formula & space group & method & remark & result & lab value \\
\hline
cubic CsMgI3 (cesium magnesium iodide) & Pm-3m & hybrid DFT (HSE06) & - & theoretical min. direct gap 2.54 eV & CsMgI3 (CsNiCl3 type, P63/mmc): band gap 4.8 eV (approximate value) \\
triclinic Tl3ScF6 (thallium scandium fluoride) & P-1 & DFT (r2SCAN) & - & heat of formation -2.85 eV/atom & - \\
rhombohedral MnVBr6 (manganese vanadium bromide) & R-3 & r2SCAN+U & - & heat of formation -0.89 eV/atom & - \\
monoclinic La2CrN4 (lanthanum chromium nitride) & P2_1/m & hybrid DFT (HSE06) & - & theoretical min. direct gap 2.85 eV & - \\
hexagonal CuH2Rh2U3Zn3 & P-62m & DFT (r2SCAN) & - & volume 16.3 Å³/atom & - \\
Cs2CoO3 & Cmcm & r2SCAN+U & - & heat of formation -1.38 eV/atom & - \\
rhombohedral SrNi4O5 (strontium nickel oxide) & R-3m & DFT (r2SCAN) & - & net spin moment 0.00 μ_B/atom & - \\
orthorhombic KCu2VS4 (potassium copper vanadium sulfide) & Ama2 & DFT-PBE & - & density ρ 3.11 g/cm³; signed distance to the hull of all other phases (positive above) -8 meV/atom; crystal binding energy relative to isolated atoms 4.03 eV/atom & - \\
MnNb2O6 & P-31m & r2SCAN+U & - & net spin moment 0.00 μ_B/atom & - \\
CsScCl3 & P63/mmc & r2SCAN+rVV10 & - & modulus of the electron spin polarization P(E_F) 45 % & - \\
Fr3AlCl6 & C2/c & r2SCAN+rVV10 & - & density ρ 4.62 g/cm³; signed distance to the hull of all other phases (positive above) 14 meV/atom & - \\
NaInTe2 & I4/mcm & r2SCANh & - & theoretical min. direct gap 1.70 eV; density ρ 5.14 g/cm³; signed distance to the hull of all other phases (positive above) 10 meV/atom & - \\
cubic LaMgNi4H7 (lanthanum magnesium nickel hydride) & F-43m & DFT (r2SCAN) & the magnetic order is undecided & maximum local moment m_max 0.30 Bohr magnetons; magnetic polarization J 0.00 T; modulus of the electron spin polarization P(E_F) 0.0 %; lowest energy among non-FM spin configurations, referenced to FM -1 meV per magnetic atom & - \\
tetragonal LaNi2Si2 (lanthanum nickel silicide) & I4/mmm & DFT (r2SCAN) & - & density ρ 6.37 g/cm³; signed distance to the hull of all other phases (positive above) -9 meV/atom; crystal binding energy relative to isolated atoms 5.29 eV/atom; density of states at the Fermi level 0.71 per eV per atom & - \\
BaCdF4 & Cmc21 & r2SCAN0 & - & theoretical bandgap 7.14 eV & - \\
tetragonal Ba3Cl2Lu2O5 & I4/mmm & hybrid DFT (HSE06) & - & theoretical bandgap 5.14 eV & - \\